First-principles data

At the r²SCANh level, Na2AuCoO4 (space group Pm) shows a magnetization M of 0.0 μ_B/atom.
At the sX-LDA level, KBeP (space group P63/mmc) shows a calculated E_g^dir of 1.429 eV.
According to r²SCAN, NbWMo4 (space group Cmm2) has a lowest zone-center optical phonon frequency (negative if imaginary) of 68.37 1/cm.
At the PET-OMAD-S (machine-learned potential) level, Zr2Pt2GaSb (space group I-42d) (+2.4% uniaxial strain along [110], other dimensions held) shows an energy relative to the unstrained structure of 8.211 meV/atom and a longitudinal stress in uniaxial tension (+) or compression (−) of 5.273 GPa.
At the r²SCAN level, BaSr2Cu6Al3 (space group C2/m) shows an E_f of -0.2 eV per atom.
According to GGA-PBEsol, ordered Sn0.3Ge0.1Si0.6 (space group R3m) (sheared by +2.25% between the [0001] and [11-20] axes) (remark: without LO-TO splitting) has a highest Γ-point phonon frequency of 453 1/cm.
According to r²SCAN, NiZrF6 (space group Fm-3m) (+1.5% (001) biaxial strain) has a lowest zone-center optical phonon frequency (negative if imaginary) of 34.30 1/cm.
According to GGA-PBEsol, RhAg (space group P-3m1) has a (ρλ)_ab of 6.931 10⁻¹⁶ Ω m² and a c-axis resistivity scaling figure of merit (ρ_0λ) of 12.03 10⁻¹⁶ Ω m².